DFT results

- C6* chain scission to CCCCC* and C* over Si-terminated TaSi₂(10-12), chain-C6: a chain of bare carbon atoms: RPBE//rev-vdW-DF2 (remark: not checked against measurements; the surface itself rearranges) ΔE_r (each adsorbed species calculated separately) 0.92 eV
- RuCl₂(CO)₃(a) → RuCl₂(CO)₂(a) + CO(a) on the ruthenium (0001) surface: RPBE//rev-vdW-DF2 (remark: this method puts whole depositions too far uphill) ΔE_r (each adsorbed species calculated separately) -0.65 eV
- SiClI* → SiI* + Cl* on the Si-terminated C54-TiSi₂(111) surface: optB88-vdW//rev-vdW-DF2 (remark: not checked against measurements) ΔE_r (each adsorbed species calculated separately) 0.18 eV
- otherwise clean GaN(10-10), reaction Cl* + H* → HCl(g) (recombinative desorption) at two top atoms that surface each other across a trough (Ga-Cl and N-H), 1.32 nm² cell: r2SCAN+rVV10 (remark: not checked against measurements) ΔE to the non-interacting products (reaction energy) 2.87 eV
- *CH₃C → *CH₃ + *C on RhSi(011) (MnP type, Si-terminated, cell axes b < a < c): rev-vdW-DF2 (remark: not checked against measurements) ΔE_r (each adsorbed species calculated separately) 0.18 eV
- AlH(CH₃)Br* dissociation to Al(CH₃)Br* + H* on the (110) face of the γ phase of TiAl, Al-terminated: r2SCAN+rVV10//rev-vdW-DF2 (remark: this method puts whole depositions too far uphill; the slab's lower magnetic state isn't used) ΔE_r (each adsorbed species calculated separately) -0.53 eV
- Re(0001) at a terrace loading of 1.0 F/nm², etch step *ReF4 + *F → ReF5(g) (the Re is an adatom, and takes F from the terrace), cell area 1.05 nm²: r2SCAN+rVV10 (remark: not checked against measurements; the open-shell product is less sure) ΔE_r for forming the separated products 4.24 eV, energy change on desorption of the gaseous product 3.64 eV, energy to desorb the gaseous product from its lowest-energy adsorbed form found 4.01 eV
- the reaction CH3C(CH2)CCH* → CH2C(CH2)CCH* + H* on Ru/Si-terminated CsCl-type RuSi(110): RPBE//rev-vdW-DF2 (remark: not checked against measurements) ΔE_r (each adsorbed species calculated separately) 0.88 eV
- Si(110) surface with all other surface sites capped by H, reaction F* + H* → HF(g) (recombinative desorption) at two bonded surface atoms (Ge-F and Ge-H), surface supercell of 1.25 nm²: HSE06-D3(BJ)//r2SCAN+rVV10 with a ωB97M-V cluster correction (remark: not checked against measurements) ΔE to the non-interacting products (reaction energy) 1.89 eV, ΔE_r to the adsorbed product state, prior to desorption 1.64 eV, ΔE_des of the gaseous product 0.25 eV
- amorphous HfO₂ film surface with an areal OH density of 6.7/nm², reaction O-H* + HfCp(NMe2)3 → O-Hf(C5H5)(NMe2)2* + HNMe2 (HfCp(NMe2)3 = (cyclopentadienyl)tris(dimethylamido)hafnium) at a full inhibitor layer of methanesulfonic acid (bound by MeSO3H + OH* → CH3SO3* + H2O; 4.2 per nm²), less one molecule per cell,, supercell area of 1.19 nm²: ωB97M-V//r2SCAN+rVV10 (remark: not checked against measurements; a spectator ligand has slipped on or left its metal; one patch of a glass that a learned potential made; the reference layer relaxed to a lower form) ΔE, separated reactants → adsorbed products 0.55 eV
- elementary step CH₂N* → CH₂* + N* at the Al/Sc-terminated (111) surface of Al₃Sc: rev-vdW-DF2 (remark: not checked against measurements) ΔE_r (each adsorbed species calculated separately) -0.75 eV
- clean GaAs(001)-c(4×4)β, reaction SiH4(g) → SiH3* + H* (dissociative adsorption) at the two atoms of one dimer (bare As and bare As), the dimer is the middle one of its block, 1.28 nm² cell: r2SCAN+rVV10 (remark: not checked against measurements; other bonds change too) energy of the product relative to the separated reactants 0.67 eV
- clean (110) facet of Mo, reaction [C4H9S]* + TaCl5 → Cl* + [C4H9S]TaCl4* at a full inhibitor layer of butanethiol (bound by BuSH → C4H9S* + ½ H2; 5.9 per nm²), less one molecule per cell,, supercell area of 1.54 nm²: rev-vdW-DF2//r2SCAN+rVV10 (remark: not checked against measurements; other bonds change too) ΔE, separated reactants → adsorbed products -1.76 eV
- the reaction Ti(NH2)F3* → Ti(HF)(NH)F2* on N/Ti-terminated TiN(100): RPBE//rev-vdW-DF2 (remark: this method puts whole depositions too far uphill) ΔE_r (each adsorbed species calculated separately) 2.39 eV
- elementary step CoHCl* → CoCl* + H* at the Al/Co-terminated (110) surface of CoAl: rev-vdW-DF2 (remark: this method puts whole depositions too far uphill; the program warned about an electronic state) ΔE_r (each adsorbed species calculated separately) -0.32 eV
- non-crystalline SiCN hydrogenated to 21 at.% H (cell formula Si₄₆N₃₂C₂₆H₂₈), reaction Si-C + HF → Si-F + H-C of one molecule with one Si-C bond, at one bond of length 2.03 Å chosen for a low saddle-point energy, nearest neighbours 2 N and 2 C for the attacked Si and 4 Si for the leaving C (at 112°, 121° and 131° relative to the bond): r2SCAN on r2SCAN+rVV10 geometries (remark: the same calculation in r2SCAN+rVV10 missed its lab check on reaction energies; the glass is a bond-switching model; this glass's gap and easiest reactions may be those of defects) reaction energy ΔE referenced to the isolated molecule and the bare glass, negative if favorable -1.58 eV